Computed values

Crystal  Method  Result
MnTe(10-10)/CdZnTe2(001) [zincblende (100)] junction  r²SCAN+rVV10 with HSE06 band edges  valence-band edge of the film above that of the substrate -0.791 eV; conduction-band edge of the film above that of the substrate -1.26 eV
F-43m GaAs(110) on Fm-3m SrCl2(110)  r²SCAN+rVV10  ideal work of separation (W_sep) 0.323 J m⁻²; shortest distance across the interface 2.37 angstrom; interface dipole Δ 1.39 eV
Mo(110)/rock salt-structured TaC(110)  r²SCAN+rVV10  separation work 5.20 J m⁻²; work of adhesion (limited to the metal's work of cohesion) 5.20 J m⁻²; Young's contact angle 57.1 deg; interface spacing 1.97 angstrom
NaInSe2(01-12) on GaS(0001)  r²SCAN+rVV10  ideal work of separation (W_sep) 0.140 J m⁻²; shortest distance across the interface 3.44 angstrom; interface dipole Δ 0.0116 eV